First-principles data

| crystal | system | method | remark | ε(+1/-1) − E_VBM, a-InGaZnO₄ [eV] |
|---|---|---|---|---|
| In substituting for Hf near the a-HfO₂/a-InGaZnO₄ interface | 2.1 Å from interface 1 in a-HfO₂, coordinated by 7 O | r2SCAN | one site in one model; involves a charge at which the stack's own anions bond to each other; the same calculation in HSE06 missed its lab check | 0.74 |